Calculated properties

PBEsol run on Sc3CoZn2 [P4/mmm, tetragonal], neutral vacancy on the scandium sublattice (next to 4 Co, 6 Sc and 4 Zn), 24-atom supercell (remark: doubtful) finished: net spin moment of the cell = 0.000 μB